DFT results

r2SCAN+U gives TiCl3 (space group P-1) a maximum local magnetic moment of 0.79 μ_B, a saturation magnetization of 0.00 T and an E(lowest non-FM order) − E(FM) of -33 meV per magnetic atom.